DFT results

The band of the bend of OH bonded to Hf and Si (the lower in wavenumber of 2 such; one mode per cell) at the reacting site after the step (O)2HfCl2* + H2O → (O)2HfCl(OH)* + HCl (earlier: HfCl4 binds at O-H and loses Cl as HCl, then the grafted group loses Cl as HCl to another O-H) on amorphous SiO2 with 4.1 OH/nm² (1.5 nm² per periodic cell) was studied in rev-vdW-DF2 (remark: such values missed their lab check in r2SCAN+rVV10; one small patch, and a learned potential made the glass; the product may have lower forms; less sure, as it couples to atoms that were held), where its harmonic vibrational frequency equals 492 cm^-1.